First-principles data

formula & symmetry & system & method & remark & result \\
\hline
monoclinic PtGeSb & P2$_1$/c & (001) surface, 8.8 Å thick & r2SCAN & - & density of states within about 0.2 eV of the Fermi level 0.445 states/eV per atom \\
hexagonal TiNb$_2$N$_3$ & P$\bar{6}$m2 & - & HSE06 & - & density of states within about 0.2 eV of the Fermi level 0.274 states/eV per atom \\
monoclinic PtPdZn$_4$ & C2/m & (100) surface, 16.2 Å thick & HSE06 & - & density of states within about 0.2 eV of the Fermi level 0.241 states/eV per atom \\
monoclinic Nb$_3$Al$_8$ & C2/m & (100) surface, 9.2 Å thick & PBEsol & - & density of states within about 0.2 eV of the Fermi level 0.500 states/eV per atom \\
rhombohedral Ca$_2$NiCu & R3m & (11$\bar{2}$0) surface, 6.1 Å thick & r2SCAN & - & density of states within about 0.2 eV of the Fermi level 0.700 states/eV per atom \\
La2AsTe & P4/mmm & (110) surface, 15.6 Å film & HSE03 & doubtful & density of states within about 0.2 eV of the Fermi level 0.365 states/eV per atom \\
SrMnSb2 & P4/nmm & (101) surface, 4.1 Å film & PBEsol & not the ground state & density of states within about 0.2 eV of the Fermi level 0.537 states/eV per atom; spin polarisation near the Fermi level -31.58 %; largest spin moment on one atom 3.408 μB \\
orthorhombic La$_2$Ni$_3$ & Cmce & (110) surface, 8.8 Å thick & r2SCAN & - & density of states within about 0.2 eV of the Fermi level 0.938 states/eV per atom \\
orthorhombic NbPt$_2$ & Immm & (100) surface, 4.2 Å thick & HSE03+SOC & - & density of states within about 0.2 eV of the Fermi level 0.864 states/eV per atom \\
tetragonal Pt$_4$Cu$_5$ & I4/mmm & (001) surface, 5.7 Å thick & GAM & - & density of states within about 0.2 eV of the Fermi level 0.855 states/eV per atom \\
Li3SmBi2 & P-3m1 & - & HISS & - & density of states within about 0.2 eV of the Fermi level 0.629 states/eV per atom; spin polarisation near the Fermi level 97.87 %; largest spin moment on one atom 5.149 μB \\
AuIn2 & Fm-3m & (311) surface, 11.8 Å film & HSE06 & - & density of states within about 0.2 eV of the Fermi level 0.400 states/eV per atom \\
monoclinic TiNb$_{10}$ & C2/m & (001) surface, 18.5 Å thick & MS-PBEl & - & density of states within about 0.2 eV of the Fermi level 1.440 states/eV per atom \\
AgInTe2 & P3m1 & - & LDA & - & density of states within about 0.2 eV of the Fermi level 0.191 states/eV per atom; mean Fermi velocity 2.880 10⁵ m/s \\
orthorhombic Mo$_2$CoB$_2$ & Immm & - & LDA & - & density of states within about 0.2 eV of the Fermi level 0.536 states/eV per atom \\
tetragonal V$_4$Pd$_5$ & I4/mmm & (001) surface, 5.5 Å thick & HISS & - & density of states within about 0.2 eV of the Fermi level 0.481 states/eV per atom \\
orthorhombic IrRh$_3$ & Pmmm & - & PBEsol & - & density of states within about 0.2 eV of the Fermi level 1.191 states/eV per atom; mean Fermi velocity 4.433 10⁵ m/s \\
hexagonal LaIrZn & P$\bar{6}$m2 & (11$\bar{2}$0) surface, 6.5 Å thick & HSE06 & - & density of states within about 0.2 eV of the Fermi level 0.355 states/eV per atom \\
orthorhombic YAl & Cmcm & - & HSE12+SOC & - & density of states within about 0.2 eV of the Fermi level 0.801 states/eV per atom; mean Fermi velocity 3.723 10⁵ m/s \\
tetragonal NiCu$_2$Si & I$\bar{4}$m2 & (100) surface, 3.6 Å thick & HSE06 & doubtful & density of states within about 0.2 eV of the Fermi level 0.280 states/eV per atom \\
Sc5Pt4Sn & P4/mmm & (110) surface, 9.2 Å film & MGGAC & - & density of states within about 0.2 eV of the Fermi level 0.433 states/eV per atom \\
Ta$_2$WB$_2$ & - & slab cut parallel to the (100) plane, film thickness ~12 Å, plane indexed on the ordered lattice, Nb replacing the outermost Ta atoms & HSE12s & - & density of states within about 0.2 eV of the Fermi level 0.367 states/eV per atom \\
tetragonal ScW & P4/nmm & (001) surface, 22.5 Å thick & HSE06 & - & density of states within about 0.2 eV of the Fermi level 0.581 states/eV per atom \\
tetragonal TaPt$_2$ & I4/mmm & - & r2SCAN+SOC & - & density of states within about 0.2 eV of the Fermi level 0.395 states/eV per atom; mean Fermi velocity 5.144 10⁵ m/s \\
TaWN & P31m & (10-10) surface, 18.0 Å film & optB88-vdW & - & density of states within about 0.2 eV of the Fermi level 0.554 states/eV per atom \\
V$_2$FePt$_3$ & - & slab cut parallel to the (010) plane, ~11 Å slab cut parallel to {110} of the tetragonal parent structure, with Ni occupying the outermost Pt sites & PBEsol & doubtful & density of states within about 0.2 eV of the Fermi level 1.112 states/eV per atom; spin polarisation near the Fermi level -25.31 %; largest spin moment on one atom 2.081 μB \\
tetragonal Rh$_5$Cu & P4/mmm & (101) surface, 10.4 Å thick & HSE06 & - & density of states within about 0.2 eV of the Fermi level 0.875 states/eV per atom \\
Hf$_2$In$_5$ & - & slab cut parallel to the (100) plane, ~10 Å thick, outermost In replaced by Tl & r2SCAN & - & density of states within about 0.2 eV of the Fermi level 0.649 states/eV per atom \\
tetragonal MgNb$_2$Ir$_2$ & P4/mbm & (100) surface, 15.3 Å thick & HSE06 & - & density of states within about 0.2 eV of the Fermi level 0.598 states/eV per atom \\
Y6In3O2 & I4/mmm & (101) surface, 4.6 Å film & PBEsol & - & density of states within about 0.2 eV of the Fermi level 0.614 states/eV per atom \\
orthorhombic HfAu$_4$Ga & Cmmm & (100) surface, 4.9 Å thick & TASK & - & density of states within about 0.2 eV of the Fermi level 0.535 states/eV per atom \\
orthorhombic Nb$_2$TiVO$_8$ & Imm2 & (010) surface, 10.0 Å thick & HSE06 & doubtful: a label or description may not fit the structure that was computed & density of states within about 0.2 eV of the Fermi level 0.121 states/eV per atom; spin polarisation near the Fermi level 96.09 %; largest spin moment on one atom 2.070 μB \\